| Compound | Symmetry | Theory | Result |
|---|---|---|---|
| Cu2CdSnSeTe3 | Cm, No. 8 | HSE06 | formation energy per atom -0.38 eV/atom |
| Sr2TiGeO6 | Fm-3m, No. 225 | MACE-MPA-0 (machine-learned potential) | softest optical mode frequency at q = 0 (negative if unstable) 31.68 cm⁻¹ |